DFT results

cubic niobium carbide / r²SCAN (remark: the same as its TO mode, since it is a metal in this method) / ω_LO(q → 0): 511 cm⁻¹
monoclinic zinc tungstate / PBE0 / ε_∞: 4.42
niningerite (magnesium sulfide) / HSEsol / unit cell dimension a: 5.166 Å; vs measured: a = 5.19 Å (NaCl, 298 K)
oldhamite (calcium sulfide) / PBE+D3 (remark: of the electrons alone, at long wavelengths) / real part of the refractive index: 2.25 / birefringence Δn: 0.000